Calculated properties

Ca3ScPt4 in P4/mmm by r2SCAN → states at the Fermi level 0.38 per eV per atom
TiVCP in P-3m1 by r2SCAN → states at the Fermi level 0.26 per eV per atom